| compound | symmetry | method | bulk modulus B [GPa] | measured |
|---|---|---|---|---|
| zinc-blende CdTe | F-43m | r2SCAN0 | 42 | bulk modulus 42 GPa (zincblende) |